Computed values

Nb2CAs MAX phase in P63/mmc, B substituting for C, 12.5% B by WC -> average DOS within approximately ±0.4 eV of the Fermi level 0.339 states/eV per atom
ordered Sn0.375Si0.625 in R3m, neutral silicon vacancy (VSi) (site 3 of 5), 32-atom cell by PBE -> average DOS within approximately ±0.4 eV of the Fermi level 0.089 states/eV per atom
CoCuInSb (cobalt copper indium antimonide) in Pmn21, arsenic-for-antimony substitution (AsSb), 25% As by optB86b-vdW -> average DOS within approximately ±0.4 eV of the Fermi level 0.627 states/eV per atom
FeNiB2 (iron nickel boride) in Amm2, aluminum-for-nickel substitution (AlNi), 1 in 6 by PBE -> average DOS within approximately ±0.4 eV of the Fermi level 0.476 states/eV per atom, spin polarisation of the electronic states near the Fermi level -20.48 %, cell spin magnetic moment 7.23 μB, largest local magnetic moment (spin contribution) 1.192 μB
MoZrS4 (molybdenum zirconium sulfide) in P-6m2, bismuth-for-sulfur substitution (BiS) (next to 3 Mo), 1 in 16 by r2SCAN+rVV10 -> average DOS within approximately ±0.4 eV of the Fermi level 0.330 states/eV per atom
La-Co-Sn compound La3Co4Sn13 in Pm-3n, neutral tin vacancy (VSn) (12-fold site), 40-atom cell by LDA -> average DOS within approximately ±0.4 eV of the Fermi level 0.402 states/eV per atom
ZrN in P63/mmc, C substituting for N, under +0.8% of biaxial strain in the (0001) plane, 1 in 18 by optB88-vdW -> average DOS within approximately ±0.4 eV of the Fermi level 0.266 states/eV per atom
HfTaCN in R3m, neutral nitrogen vacancy (VN), 28-atom cell by r2SCAN -> average DOS within approximately ±0.4 eV of the Fermi level 0.312 states/eV per atom
L12 PdPt3, cadmium-for-palladium substitution (CdPd), 25% Cd by PBEsol (remark: doubtful) -> average DOS within approximately ±0.4 eV of the Fermi level 1.302 states/eV per atom
TaMoSe3Te in P3m1 by PBE (remark: doubtful) -> average DOS within approximately ±0.4 eV of the Fermi level 0.434 states/eV per atom
Li-Mg compound LiMg7 in P-6m2, under +0.5% of biaxial strain in the (0001) plane by PBEsol -> average DOS within approximately ±0.4 eV of the Fermi level 0.386 states/eV per atom
B2 cobalt monoaluminide, neutral cobalt vacancy (VCo), 32-atom cell by LDA -> average DOS within approximately ±0.4 eV of the Fermi level 0.470 states/eV per atom
ordered Sn0.25Si0.25Ge0.5 in P3m1, scandium-for-tin substitution (ScSn), 1 in 9 by LDA -> average DOS within approximately ±0.4 eV of the Fermi level 0.138 states/eV per atom
Ni-Ag-Sn compound Ni2AgSn in Fm-3m by PBE -> average DOS within approximately ±0.4 eV of the Fermi level 0.597 states/eV per atom
Pt-Ni-Al compound PtNi3Al4 in C2/m, iridium-for-platinum substitution (IrPt), 1 in 4 by PBEsol -> average DOS within approximately ±0.4 eV of the Fermi level 0.403 states/eV per atom
θ-TaN in P-6m2, Zr substituting for Ta, 1 in 18 by optB88-vdW (remark: doubtful) -> average DOS within approximately ±0.4 eV of the Fermi level 0.142 states/eV per atom